SiO2(101) (α-cristobalite, single SiOH: 4.9 nm⁻²), O atom (in CH3AlClO3; bonded to 2 O) of the adsorbed product of the step O-AlMeCl* + O3 → O-AlCl(CH2-OOOH)* (earlier: AlMe2Cl monomer binds at O-H and loses Me as CH4), coverage 0.61 per nm²; r2SCAN+rVV10 (remark: the product may have lower forms); minimum O–O bond length 1.41 Å; longest O-O bond distance 1.47 Å; height relative to the topmost heavy atom of the surface before adsorption 2.4 Å